Calculated properties

optB88-vdW//rev-vdW-DF2 predicts that the reaction Ni(CH2CHCH2)2* → Ni(CH2CHCH2)* + CH2CHCH2* on Si-terminated NiSi2(111) precovered with 7.8 Cl per nm² (1.15 nm² cell) (remark: the same calculation in rev-vdW-DF2 missed its lab check on clean surfaces' barriers; the surface itself rearranges; the layer rearranges into a higher form than its reference, and a lower one may exist; it binds differently on the clean surface) has a transition-state destabilisation relative to the clean surface, both energies referenced to the gas (positive = less stable) of 3.09 eV.

rev-vdW-DF2 gives the surface reaction H2O* → OH* + H* over Ru(0001) in the presence of 2.5 adsorbed acac groups per nm² (1.59 nm² cell, acac: acetylacetonate) (remark: this method missed its lab check on clean surfaces' barriers; the clean surface's cell may differ in width) a transition-state destabilisation relative to the clean surface, both energies referenced to the gas (positive = less stable) of -0.24 eV.

r2SCAN+rVV10//rev-vdW-DF2 gives N2H4* → 2 NH2* on Cp-precovered Rh(111) (1.9 Cp/nm²) (periodic surface cell of 1.57 square nanometres) (remark: the same calculation in rev-vdW-DF2 missed its lab check on clean surfaces' barriers; the slab's lower magnetic state isn't used; the clean surface's cell may differ in width) a transition-state destabilisation relative to the clean surface, both energies referenced to the gas (positive = less stable) of 0.39 eV.

optB88-vdW//rev-vdW-DF2 predicts that Cl transfer to the surface (SiCl2* → SiCl* + Cl*) on the Si-terminated Mo3Si(110) slab with a preadsorbed F layer of 14.8 atoms nm⁻² (periodic surface cell of 1.35 square nanometres) (remark: the same calculation in rev-vdW-DF2 missed its lab check on clean surfaces' barriers; the layer has a lower arrangement that the search missed; the barrier may be too high, as the path starts above the reactants' lowest state; the surface itself rearranges; counts from the reactant's rearranged layer; the top may be too high, as its layer is in a higher form than the reactant's; may include a further rebuilding of the surface; only an estimate, as no saddle converged) has a transition-state destabilisation relative to the clean surface, both energies referenced to the gas (positive = less stable) of 1.57 eV.

rev-vdW-DF2 gives the WCl6* → WCl5* + Cl* step on Si-terminated t-WSi2(112) at a CH3 precoverage of 4.8 nm⁻² (periodic surface cell of 1.24 square nanometres) (remark: this method missed its lab check on clean surfaces' barriers; the barrier may be too high, as the path starts above the reactants' lowest state; the layer rearranges into a higher form than its reference, and a lower one may exist; it binds differently on the clean surface) a transition-state destabilisation relative to the clean surface, both energies referenced to the gas (positive = less stable) of 1.99 eV.

rev-vdW-DF2 gives the reaction IrCp(CO)2* + O* → Ir(cyclo[CCHCHCHCH])(CO)2* + OH* on Ir(211) precovered with 7.7 O per nm² (periodic surface cell of 1.82 square nanometres) (remark: this method missed its lab check on clean surfaces' barriers; the clean surface's cell may differ in width) a transition-state destabilisation relative to the clean surface, both energies referenced to the gas (positive = less stable) of 3.07 eV.

rev-vdW-DF2 gives the reaction RhF5* → RhF4* + F* on Si-terminated MnP-type RhSi(011) (axes b < a < c) precovered with 7.6 F per nm² (1.58 nm² cell) (remark: this method missed its lab check on clean surfaces' barriers; the surface itself rearranges; the layer rearranges into a higher form than its reference, and a lower one may exist; the search may have missed a lower arrangement of the layer; the clean surface's value is doubtful) a transition-state destabilisation relative to the clean surface, both energies referenced to the gas (positive = less stable) of 2.84 eV.

optB88-vdW//rev-vdW-DF2 predicts that the surface reaction MoBr4_ads → MoBr3_ads + Br_ads on Mo(110) with 14.3 × 10¹⁴ cm⁻² of preadsorbed Al (periodic surface cell of 1.12 square nanometres) (remark: the same calculation in rev-vdW-DF2 missed its lab check on clean surfaces' barriers; the clean surface's value is doubtful) has a transition-state destabilisation relative to the clean surface, both energies referenced to the gas (positive = less stable) of 2.70 eV.

rev-vdW-DF2 gives AlI3(ads) → AlI2(ads) + I(ads) on Al-terminated Al3Ti(110), CH3CH(CH3)O-precovered at 3.6 nm⁻² (periodic surface cell of 1.4 square nanometres) (remark: this method missed its lab check on clean surfaces' barriers; the saddle has no imaginary mode on a rigid slab; the layer rearranges into a higher form than its reference, and a lower one may exist) a transition-state destabilisation relative to the clean surface, both energies referenced to the gas (positive = less stable) of 1.44 eV.

r2SCAN+rVV10//rev-vdW-DF2 predicts that Ti(CH3)Cl3* dissociation to Ti(CH3)Cl2* + Cl* over I-precovered (5.9 nm⁻²), Si-terminated C54-TiSi2(111) (periodic surface cell of 1.36 square nanometres) (remark: the same calculation in rev-vdW-DF2 missed its lab check on clean surfaces' barriers; the layer has a lower arrangement that the search missed; it binds differently on the clean surface) has a transition-state destabilisation relative to the clean surface, both energies referenced to the gas (positive = less stable) of 0.18 eV.

RPBE//rev-vdW-DF2 gives the reaction SiH2I2* → SiH2I* + I* on Si-terminated PtSi(011) (axes b < a < c) precovered with 3.8 CH3 per nm² (periodic surface cell of 1.58 square nanometres) (remark: it binds differently on the clean surface) a transition-state destabilisation relative to the clean surface, both energies referenced to the gas (positive = less stable) of 0.27 eV.

optB88-vdW//rev-vdW-DF2 gives the Co(CH2CHCH2)(CO)3* → Co(CH2CHCH2)(CO)2* + CO* step on a mixed Co/Si-terminated CoSi(100) slab carrying 2.6 co-adsorbed N(CH3)2 per nm² (periodic surface cell of 1.56 square nanometres) (remark: the same calculation in rev-vdW-DF2 missed its lab check on clean surfaces' barriers; the clean surface's value is doubtful) a transition-state destabilisation relative to the clean surface, both energies referenced to the gas (positive = less stable) of 0.17 eV.

RPBE//rev-vdW-DF2 gives the reaction Co(tmeda)Cl2* → Co(CH3N(CH2)CH2CH2N(CH3)CH3)Cl2* + H* on Si-terminated CoSi2(111) precovered with 6.1 Co per nm² (1.49 nm² cell, tmeda: tetramethylethylenediamine) (remark: the barrier may be too high, as the path starts above the reactants' lowest state; the clean surface was searched harder than the layer; the clean surface's value is doubtful; it binds differently on the clean surface) a transition-state destabilisation relative to the clean surface, both energies referenced to the gas (positive = less stable) of 0.07 eV.

rev-vdW-DF2 predicts that the reaction Al(C2H5)3* → Al(C2H5)2* + C2H5* on Al-terminated RuAl(100) precovered with 7.4 CO per nm² (1.07 nm² cell) (remark: this method missed its lab check on clean surfaces' barriers; the barrier may be too high, as the path starts above the reactants' lowest state; the surface itself rearranges; the layer rearranges into a higher form than its reference, and a lower one may exist; an earlier saddle may be higher; it binds differently on the clean surface) has a transition-state destabilisation relative to the clean surface, both energies referenced to the gas (positive = less stable) of 0.34 eV.

rev-vdW-DF2 predicts that the reaction SiCl4* → SiCl3* + Cl* on Si-terminated TaSi2(10-12) precovered with 11.8 Si per nm² (1.53 nm² cell) (remark: this method missed its lab check on clean surfaces' barriers; DFT didn't follow the whole path; it binds differently on the clean surface) has a transition-state destabilisation relative to the clean surface, both energies referenced to the gas (positive = less stable) of -0.03 eV.

r2SCAN+rVV10//rev-vdW-DF2 gives the reaction AlH3(N(CH3)3)* → AlH2(N(CH3)3)* + H* on Al-terminated Al3Ta(110) precovered with 7.2 Br per nm² (periodic surface cell of 1.4 square nanometres) (remark: the same calculation in rev-vdW-DF2 missed its lab check on clean surfaces' barriers; the layer has a lower arrangement that the search missed; the surface itself rearranges; may include a further rebuilding of the surface; it binds differently on the clean surface; the clean surface's value is doubtful) a transition-state destabilisation relative to the clean surface, both energies referenced to the gas (positive = less stable) of 1.04 eV.

rev-vdW-DF2 gives the reaction Ni(CH2CHCH2)(Cp)* → Ni(cyclo[CCHCHCHCH])(CH2CHCH2)* + H* on Ni/Si-terminated NiSi(111) precovered with 5.2 Cl per nm² (1.16 nm² cell) (remark: this method missed its lab check on clean surfaces' barriers; the layer rearranges into a higher form than its reference, and a lower one may exist; the search may have missed a lower arrangement of the layer; it binds differently on the clean surface) a transition-state destabilisation relative to the clean surface, both energies referenced to the gas (positive = less stable) of 1.25 eV.